DFT results

## trigonal ordered Ba0.5Ca0.5AuP (space group P-3m1)
DFT-r2SCAN results
mass per unit volume: 7.579 g/cm3
mean nearest-neighbour distance: 2.760 Å
a-axis lattice constant: 4.343 Å
c: 8.492 Å
mean bond length between the Au site and its 3 nearest neighbours: 2.509 Å

## monoclinic Cs2AuScH6 (space group Cm)
DFT-HSE06 results
calculated minimum direct band gap: 3.249 eV
hole conductivity effective mass (directional harmonic mean): 2.502 m_e
G_Hill: 4.11 GPa
polycrystalline Young's modulus (Hill): 11.14 GPa
Hill-averaged Poisson ratio: 0.356
longitudinal wave speed c_L in a polycrystal: 2.224 km s⁻¹

## tetragonal MoV2 (space group I4_1/amd)
PET-OMat-S (machine-learned potential) results
highest Gamma-point phonon wavenumber of the calculated cell: 437.7 1/cm

## tetragonal silicon disulfide (space group I-42d)
DFT-PBEsol results
lowest optical-branch frequency at the BZ center (negative for an imaginary mode): 115.6 1/cm
κ_l,avg (300 K): 10.80 W/mK
lattice thermal conductivity perpendicular to the c axis at 300 K: 9.820 W/mK
c-axis lattice thermal conductivity at 300 K: 12.76 W/mK
isotropic average of the lattice thermal conductivity tensor at 300 K in the absence of isotopic disorder: 10.97 W/mK